Computed values

Crystal & Space group & Functional & Energy of mixing ΔE$_{mix}$ (reference states: WSi$_2$ and WGe$_2$, both in space group P6222) [meV per atom] \\
\hline
WSiGe & P3$_2$12 & optB88-vdW & 39.59 \\